Calculated properties

Calculations on LiPt7 (space group Fm-3m) (uniaxial [110] strain of +1.6%) with DFT (r2SCAN) yield a D(E) averaged from about 0.2 eV below to about 0.2 eV above E_F of 1.077 states/eV per atom, an E(ε) − E(0) of 2.465 meV/atom and a uniaxial tensile stress (negative in compression) of 3.218 GPa.